[r2SCAN] Si(100)-(2×1), with one F on each dimer atom, recoil ejection of F from the surface, kick along the outward normal to the F atom, which has 1 F-Si bond to the surface and is outermost, 1.18 nm² cell at 0 K (remark: Bader's method divides the host's own bonds unreliably): mean Bader charge on the bonded Si neighbors before the kick = 0.82 e